Computed values

trigonal Hg$_{2}$NbF$_{6}$(10$\bar{1}$0) surface [P$\bar{3}$1m] (4.3-Å-thick slab) was studied in DFT (PBEsol), where its electronic DOS in a window of about ±0.2 eV centered on the Fermi energy equals 0.552 states/eV per atom.

tetragonal ordered Ge$_{0.6}$Si$_{0.4}$(0 0 1) surface [I4$_{1}$/amd] (13.9 Å slab, dangling bonds saturated with H) was studied in hybrid DFT (HSE06), where its calculated smallest valence-to-conduction band gap at the same k-point equals 1.560 eV.

Within DFT (r2SCAN), $\mathrm{Al_{Cr}}$ in β-Cr$_{2}$N [P$\bar{3}$1m] (1 in every 18 substituted) (remark: doubtful) is found to have a mean dopant-site bond length (CN = 3) of 1.977 angstrom.

Within DFT (PBEsol), a neutral P vacancy (V_P) (site 1 of 2) in NaYP₂S₆ [P-1, #2] (40-atom supercell, referenced to the pure elements) is found to have a formation energy of 3.05 eV.

monoclinic Cu$_{4}$Ni$_{2}$SiGeO$_{10}$ [Cm] was studied in DFT (LDA), where its electronic DOS in a window of about ±0.4 eV centered on the Fermi energy equals 0.503 states/eV per atom, its spin polarization around the Fermi energy equals -15.09 % and its largest on-site spin moment equals 1.487 Bohr magnetons.

Within DFT (r2SCAN), $\mathrm{Te_{Nb}}$ (q = 0) (next to 3 Nb, 1 Se and 5 Te) in orthorhombic Nb$_{4}$GaTe$_{6}$Se$_{2}$ [Imm2] (26-atom supercell, elemental reference states) is found to have a formation energy of 2.87 eV.

Within DFT (r2SCAN), tetragonal SnHg$_{3}$S$_{4}$(1 0 0) surface [I$\bar{4}$2m] (15.0-Å-thick slab) is found to have an average nearest-neighbor distance of 2.476 angstrom, a separation of the film's two opposite outermost atomic planes of 14.44 angstrom and a minimum nearest-neighbour distance of 2.336 angstrom.

Within DFT (r2SCAN), cubic RhNiZn$_{2}$(1 1 0) surface [Fm$\bar{3}$m] (6.2-Å-thick slab) is found to have a surface energy σ of 1.81 J/m².

Within TM, tetragonal Y$_{2}$Sc$_{2}$O [P4/mmm] is found to have an electronic DOS in a window of about ±0.4 eV centered on the Fermi energy of 1.136 states/eV per atom.

Within DFT (r2SCAN), $\mathrm{Bi_{Te}}$ in tetragonal AgHg$_{2}$InTe$_{4}$ [I$\bar{4}$2m] (1 in every 16 substituted) (remark: doubtful: the moment doesn't fit the electron count, so bands are partly filled on this k-mesh) is found to have a calculated highest occupied to lowest unoccupied eigenvalue gap of 0.000 eV.

Within DFT (r2SCAN), tetragonal CaPtGeSi$_{2}$(1 0 0) surface [I4mm] (8.5-Å-thick slab) is found to have an average nearest-neighbor distance of 2.549 angstrom, a separation of the film's two opposite outermost atomic planes of 6.725 angstrom and a minimum nearest-neighbour distance of 2.307 angstrom.

Within PET-OMat-S (machine-learned potential), orthorhombic Pd$_{2}$Ge$_{3}$ [Pnma] is found to have an E$_{form}$ of -0.30 eV per atom.

The (110) surface of SrLa4 [I4/mmm] (7.8 Å film) was studied in DFT (r2SCAN), where its average nearest-neighbor distance equals 3.532 angstrom, its separation of the film's two opposite outermost atomic planes equals 6.158 angstrom and its minimum nearest-neighbour distance equals 3.391 angstrom.

Within r2SCAN+rVV10, tetragonal BaScSn(1 0 0) surface [P4/nmm] (12.4-Å-thick slab) is found to have an electronic DOS in a window of about ±0.2 eV centered on the Fermi energy of 1.256 states/eV per atom.

A neutral Si vacancy in Ti3FeAl3Si2 [P31m] (27-atom cell, from the pure elements) was studied in hybrid DFT (HSE06) (remark: doubtful: it includes the strain energy of another functional's geometry), where its formation energy equals 2.35 eV.

Within MACE-MPA-0 (machine-learned potential), rhombohedral KTlInTiCl$_{6}$ [R3] is found to have an E$_{form}$ of -1.52 eV per atom.

tetragonal CoPt$_{3}$ [P4/mmm] was studied in mTASK, where its electronic DOS in a window of about ±0.2 eV centered on the Fermi energy equals 0.784 states/eV per atom, its mean Fermi speed equals 5.158 10⁵ m/s, its spin polarization around the Fermi energy equals -50.22 % and its largest on-site spin moment equals 2.346 Bohr magnetons. In the lab, CoPt3 (L1_2 ordered, Pm-3m) shows an ordered moment of 1.64 μB (for Co, bulk, chemically ordered, polarized neutron scattering).

tetragonal BaMg$_{2}$As$_{2}$(1 0 0) surface [I4/mmm] (12.9-Å-thick slab) was studied in HISS+SOC, where its calculated smallest valence-to-conduction band gap at the same k-point equals 1.088 eV.

Within rMS-RPBEl, a neutral La vacancy in La2PtAl3 [R-3m] (24-atom cell) is found to have an electronic DOS in a window of about ±0.4 eV centered on the Fermi energy of 0.594 states/eV per atom.

$\mathrm{In_{W}}$ in a sheet of WSe$_{2}$ (1 in every 12 substituted) was studied in DFT (PBEsol), where its calculated highest occupied to lowest unoccupied eigenvalue gap equals 0.000 eV.

The (110) surface of CdZnS2 [I-42d] (4.0 Å film) was studied in DFT (PBEsol), where its electron affinity equals 3.69 eV.

Cd substituting for Mg (site 2 of 3) in SrMg9Y2 [C2/m] (1 in 27) was studied in DFT (PBEsol), where its lattice constant a equals 10.49 angstrom, its unit-cell edge length b equals 6.064 angstrom, its cell parameter along the c axis equals 10.45 angstrom, its mean dopant-site bond length (CN = 6) equals 3.039 angstrom and its volumetric strain based on volume per atom equals -0.613 %.

$\mathrm{V_{Ni}}$ (q = 0) in tetragonal TaNi [P4/mmm] (32-atom supercell) was studied in DFT (r2SCAN), where its electronic DOS in a window of about ±0.4 eV centered on the Fermi energy equals 0.899 states/eV per atom.

monoclinic Sr$_{5}$N$_{2}$S$_{2}$(1 1 0) surface [C2/m] (13.4-Å-thick slab) was studied in HISS, where its calculated smallest valence-to-conduction band gap at the same k-point equals 1.903 eV.